{"formula": "HfWNb2Si4", "sg": "Pmmm", "case": "under an applied pressure of 20 GPa", "xc": "PBE", "density of states N(E) averaged over approximately EF ± 0.2 eV [states/eV per atom]": 0.472}